Computed values

At the r2SCAN+rVV10 level, a single Ti adatom on Ta(100) shows a d$_{TS}$(ad–Ta), shortest, lowest-barrier hop of 2.51 Å, a h$_{TS}$ of the easiest hop (zero at the clean surface's outermost atom) of 1.28 Å, a Bader charge at the transition state for the most favourable hop of 0.48 e and an adatom spin moment magnitude (Hirshfeld) at the lowest-barrier hopping saddle point of 0.74 Bohr magnetons.